Simulation summary

## ZrSi$_{2}$ (zirconium silicide) [#63], substitutional Ge impurity at the Si site, the 4c Si site whose nearest neighbor is Si at 2.39 Å
DFT (r2SCAN) results
remark: not checked against measurements
ΔE$_{f}$ relative to the most stable Ge site (Zr-rich limit set by E$_{f}$ = 0 for a native defect): 0.09 eV
ΔE$_{f}$ relative to the most stable Ge site (Si-rich limit set by E$_{f}$ = 0 for a native defect): 0.09 eV
relative formation energy of Ge (most stable site = 0) at chemical potentials midway between the two limits: 0.09 eV

## TiSi$_{2}$ (titanium silicide) [#70], substitutional Ge impurity at the Ti site, with a the shortest axis and c the longest
RPBE results
remark: not checked against measurements
ΔE$_{f}$ relative to the most stable Ge site (Ti-rich limit set by E$_{f}$ = 0 for a native defect): 4.91 eV
ΔE$_{f}$ relative to the most stable Ge site (Si-rich limit set by E$_{f}$ = 0 for a native defect): 0.00 eV
relative formation energy of Ge (most stable site = 0) at chemical potentials midway between the two limits: 2.38 eV

## WSi2 [I4/mmm], Ge on Si's site
DFT (r2SCAN) results
remark: not checked against measurements
ΔE$_{f}$ relative to the most stable Ge site (W-rich limit set by E$_{f}$ = 0 for a native defect): 0.00 eV
ΔE$_{f}$ relative to the most stable Ge site (Si-rich limit set by E$_{f}$ = 0 for a native defect): 0.00 eV
relative formation energy of Ge (most stable site = 0) at chemical potentials midway between the two limits: 0.00 eV

## PtSi (platinum silicide) [#62], substitutional Ge impurity at the Pt site
RPBE results
remark: not checked against measurements; the crystal distorts easily, so it may depend on the cell
ΔE$_{f}$ relative to the most stable Ge site (Pt-rich limit set by E$_{f}$ = 0 for a native defect): 2.29 eV
ΔE$_{f}$ relative to the most stable Ge site (Si-rich limit set by E$_{f}$ = 0 for a native defect): 1.14 eV
relative formation energy of Ge (most stable site = 0) at chemical potentials midway between the two limits: 1.72 eV